Calculated properties

Mg4Mn4Si3Ge in I4mm was studied in PBEsol (remark: not the ground state), where its energy of mixing from MgMnSi and MgMnGe in the P4/nmm structure equals 1.222 meV/atom, its Poisson's ratio (Hill average) equals 0.267, its longitudinal speed of sound in a polycrystal equals 6.322 km/s, its transverse speed of sound in a polycrystal equals 3.567 km/s and its elastic Debye temperature equals 476.4 K.